Simulation summary

Calculations on SrGa2P2 (P21/c) with r2SCAN+SOC yield a magnitude of the valence-band spin splitting of 0.00 meV, a valence-band spin-splitting strength αv of 0.00 eV Å, a magnitude of the conduction-band spin splitting of 0.00 meV and a linear spin-splitting coefficient of the conduction band of 0.00 eV Å.

Calculations on Mg3(AsO4)2 (Cmce) with r2SCAN+SOC yield a magnitude of the valence-band spin splitting of 0.00 meV, a valence-band spin-splitting strength αv of 0.00 eV Å, a magnitude of the conduction-band spin splitting of 0.00 meV and a linear spin-splitting coefficient of the conduction band of 0.00 eV Å.

Calculations on K2CeSi6O15 (C2/c) with r2SCAN+SOC yield a magnitude of the valence-band spin splitting of 0.00 meV, a valence-band spin-splitting strength αv of 0.00 eV Å, a magnitude of the conduction-band spin splitting of 0.00 meV and a linear spin-splitting coefficient of the conduction band of 0.00 eV Å.

Calculations on RbMgScBr6 (P-31c) with r2SCAN+SOC yield a magnitude of the valence-band spin splitting of 0.00 meV, a valence-band spin-splitting strength αv of 0.00 eV Å, a magnitude of the conduction-band spin splitting of 0.00 meV and a linear spin-splitting coefficient of the conduction band of 0.00 eV Å.

Calculations on BaSc2S4 (Pnma) with r2SCAN+SOC yield a magnitude of the valence-band spin splitting of 0.00 meV, a valence-band spin-splitting strength αv of 0.00 eV Å, a magnitude of the conduction-band spin splitting of 0.00 meV and a linear spin-splitting coefficient of the conduction band of 0.00 eV Å.

Calculations on CdAu2F12 (C2/c) with r2SCAN+SOC yield a magnitude of the valence-band spin splitting of 0.00 meV, a valence-band spin-splitting strength αv of 0.00 eV Å, a magnitude of the conduction-band spin splitting of 0.00 meV and a linear spin-splitting coefficient of the conduction band of 0.00 eV Å.

Calculations on CsPaOS2 (P21/m) with r2SCAN+SOC yield a magnitude of the valence-band spin splitting of 0.00 meV, a valence-band spin-splitting strength αv of 0.00 eV Å, a magnitude of the conduction-band spin splitting of 0.00 meV and a linear spin-splitting coefficient of the conduction band of 0.00 eV Å.

Calculations on Sc(NH3)Br3 (P-1) with r2SCAN+SOC yield a magnitude of the valence-band spin splitting of 0.00 meV, a valence-band spin-splitting strength αv of 0.00 eV Å, a magnitude of the conduction-band spin splitting of 0.00 meV and a linear spin-splitting coefficient of the conduction band of 0.00 eV Å.

Calculations on LuTeBr (Pmmn) with r2SCAN+SOC yield a magnitude of the valence-band spin splitting of 0.00 meV, a valence-band spin-splitting strength αv of 0.00 eV Å, a magnitude of the conduction-band spin splitting of 0.00 meV and a linear spin-splitting coefficient of the conduction band of 0.00 eV Å.

With r2SCAN+SOC, we obtain for Ag7S2BrCl2 (Imm2) a magnitude of the valence-band spin splitting of 4 meV and a magnitude of the conduction-band spin splitting of 0.00 meV.

Calculations on Ra2MgP2 (Cmc21) with r2SCAN+SOC yield a magnitude of the valence-band spin splitting of 0.00 meV, a magnitude of the conduction-band spin splitting of 0.00 meV and a linear spin-splitting coefficient of the conduction band of 0.11 eV Å.

Calculations on RbHgICl2 (Pmmn) with r2SCAN+SOC yield a magnitude of the valence-band spin splitting of 0.00 meV, a valence-band spin-splitting strength αv of 0.00 eV Å, a magnitude of the conduction-band spin splitting of 0.00 meV and a linear spin-splitting coefficient of the conduction band of 0.00 eV Å.